First-principles data

- surface obtained by adding 0.8 HF units per nm² to clean Si(100) with p(2×2) dimer buckling, recoil ejection of SiF from the surface, 8.317 eV center-of-mass recoil of SiF along the outward normal, with its Si atom 1.49 Å below the highest atom and 3 Si-Si bonds to the substrate, cell area 1.18 nm², T = 0 K, one trajectory: r²SCAN molecular dynamics kinetic energy of the SiF along the normal (at 103.3 fs) 0.97 eV, kinetic energy of the SiF along the normal (at 130.3 fs) 0.71 eV, kinetic energy of the SiF along the normal (at 161.8 fs) 0.55 eV